Simulation summary

When Y5RuAg4 in #123 is calculated with DFT (r2SCAN), the formation energy from the elements is -0.36 eV/atom. We ran hybrid DFT (HSE06) on Fe4SiGe3 in #229 (remark: doubtful: it includes the strain energy of another functional's geometry) and found that its formation energy from the elements is 0.50 eV/atom. We ran PET-MAD-S 1.6 (machine-learned potential) on HfMoSi4 in #123 and found that its formation energy from the elements is -0.39 eV/atom. We ran BLYP on SnGe6Se2S3Te2 in #44 (remark: doubtful: it includes the strain energy of another functional's geometry) and found that its formation energy from the elements is -0.16 eV/atom. When Ti6C2N in P42/mnm is calculated with hybrid DFT (HSE06) (remark: doubtful: it includes the strain energy of another functional's geometry), the formation energy from the elements is -1.01 eV/atom. We ran DFT (LDA) on AlIn2Ga3PAs5 in R3 and found that its formation energy from the elements is -0.28 eV/atom. We ran mBEEF on LiSr4Nb3O12 in Im-3m and found that its formation energy from the elements is -3.10 eV/atom. We ran hybrid DFT (HSE06) on YScGa in #129 (remark: doubtful: it includes the strain energy of another functional's geometry) and found that its formation energy from the elements is -0.55 eV/atom. When Y2AuZn in #225 is calculated with DFT-PBEsol, the formation energy from the elements is -0.62 eV/atom. When CsIBrF in #139 is calculated with DFT (r2SCAN), the formation energy from the elements is -1.60 eV/atom. When Cr2InCl6 in P-31m is calculated with DFT-PBEsol, the formation energy from the elements is -1.00 eV/atom. When ZrIrGa2 in Cmcm is calculated with BLYP (remark: doubtful: it includes the strain energy of another functional's geometry), the formation energy from the elements is -0.56 eV/atom. We ran r²SCAN+SOC on BaPt2GeBi in #11 (remark: doubtful: it includes the strain energy of another functional's geometry) and found that its formation energy from the elements is -0.70 eV/atom. We ran vdW-DF on InGa2P2Sb in #8 (remark: doubtful: it includes the strain energy of another functional's geometry) and found that its formation energy from the elements is -0.22 eV/atom. When La3NPBi in #11 is calculated with SOGGA (remark: doubtful: it includes the strain energy of another functional's geometry), the formation energy from the elements is -1.25 eV/atom. When Ca4Mn5CuNi2As8 in #42 is calculated with DFT-PBEsol, the formation energy from the elements is -0.45 eV/atom.